Calculated properties

Within GGA-PBEsol, hexagonal BN (space group P6̄m2) (remark: doubtful: it includes the strain energy of another functional's geometry) is found to have an energy difference ΔE with respect to the P63/mmc phase of -1.36 meV/atom.